Calculated properties

Task: estimate the rev-vdW-DF2//r2SCAN+rVV10 result for the reaction SiMe3(NEt2) → C7H18NSi* + H* (by C-H scission; SiMe3(NEt2) = (diethylamino)trimethylsilane) on clean Cu(111) surface (0.88 nm² periodic slab model) (remark: not checked against measurements).
Answer: reaction energy with the products still adsorbed, referenced to the separated reactants -0.09 eV

Task: estimate the optB88-vdW//rev-vdW-DF2 result for the elementary step RhCl3* + H* → RhCl2* + HCl* on Rh(111) (remark: this method puts whole depositions too far uphill).
Answer: ΔE_r (each adsorbed species calculated separately) 1.18 eV

Q: What does r2SCAN+rVV10 give for the reaction [C2H5O]* + Hf(NEtMe)4 → NEtMe* + [C2H5O]Hf(NEtMe)3 (Hf(NEtMe)4 = tetrakis(ethylmethylamido)hafnium) at a full inhibitor layer of ethanol (bound by EtOH → C2H5O* + ½ H2; 5.7 per nm²), less one molecule per cell, on clean Ru(0001) surface (1.57 nm² periodic slab model) (remark: not checked against measurements)?
A: The reaction energy with the products still adsorbed, referenced to the separated reactants is -0.21 eV.

Q: What does rev-vdW-DF2 give for CH2CHCCH_ad → CH2CHCC_ad + H_ad on PtSi (011) (Si-terminated, axes b < a < c) (remark: not checked against measurements; the surface itself rearranges)?
A: The ΔE_r (each adsorbed species calculated separately) is 0.69 eV.

Q: What does optB88-vdW//rev-vdW-DF2 give for MoO2(NH)Br* → MoO2Br* + NH* on the Mo/N-terminated β-Mo2N(001) surface (remark: this method puts whole depositions too far uphill; the program warned about an electronic state)?
A: The ΔE_r (each adsorbed species calculated separately) is 0.10 eV.

Q: What does r2SCAN+rVV10//rev-vdW-DF2 give for transfer of CO from adsorbed Mo(CO) to the Mo(321) surface, leaving a Mo adatom (remark: this method puts whole depositions too far uphill)?
A: The ΔE_r (each adsorbed species calculated separately) is 0.35 eV.

Q: What does r2SCAN+rVV10//rev-vdW-DF2 give for the reaction Mo((CH3)3CN)* → Mo(CH3C(CH2)(CH3)N)* + H* on Si-terminated hexagonal MoSi2(10-11) (remark: this method puts whole depositions too far uphill)?
A: The ΔE_r (each adsorbed species calculated separately) is -0.02 eV.

Q: What does r2SCAN+rVV10//rev-vdW-DF2 give for the reaction SiI2N(C(CH3)(NCH3))(CH3)* → SiIN(C(CH3)(NCH3))(CH3)* + I* on Si-terminated MnP-type RhSi(011) (axes b < a < c) (remark: not checked against measurements)?
A: The ΔE_r (each adsorbed species calculated separately) is -0.70 eV.

Q: What does RPBE//rev-vdW-DF2 give for *SiH3 → *SiH2 + *H over Ni(111) (remark: not checked against measurements)?
A: The ΔE_r (each adsorbed species calculated separately) is -0.25 eV.

Task: estimate the rev-vdW-DF2 result for C5H5* → cyclo[CCHCHCHCH]* + H* on Co/Si-terminated CoSi2(110) (remark: not checked against measurements).
Answer: ΔE_r (each adsorbed species calculated separately) 0.38 eV

Task: estimate the optB88-vdW//rev-vdW-DF2 result for the CoH(a) → Co(a) + H(a) dissociation step on the Co(0001) facet (remark: this method puts whole depositions too far uphill).
Answer: ΔE_r (each adsorbed species calculated separately) -0.31 eV

Task: estimate the RPBE//rev-vdW-DF2 result for IrH* + H* → Ir* + H2* on IrAl(110) (mixed Al/Ir termination) (remark: this method puts whole depositions too far uphill).
Answer: ΔE_r (each adsorbed species calculated separately) 0.93 eV

Task: estimate the optB88-vdW//rev-vdW-DF2 result for the surface reaction SiI2_ads → SiI_ads + I_ads on NiSi(111), Ni/Si termination (remark: not checked against measurements; the surface itself rearranges; a bond is so stretched that an adsorbate may be little more than its pieces).
Answer: ΔE_r (each adsorbed species calculated separately) -0.82 eV

Task: estimate the r2SCAN+rVV10//rev-vdW-DF2 result for SiH2F(ads) → SiH2(ads) + F(ads) on Si-terminated Mo5Si3(110) (remark: not checked against measurements).
Answer: ΔE_r (each adsorbed species calculated separately) 0.63 eV

Q: What does optB88-vdW//rev-vdW-DF2 give for the reaction SiH3SiH2SiH2* → SiH2SiH2* + SiH3* on Si-terminated Mo3Si(110) (remark: not checked against measurements; an adsorbate has partly split)?
A: The ΔE_r (each adsorbed species calculated separately) is -0.79 eV.

Q: What does rev-vdW-DF2 give for *NH2N → *NH2 + *N over W(110) (remark: not checked against measurements)?
A: The ΔE_r (each adsorbed species calculated separately) is -1.97 eV.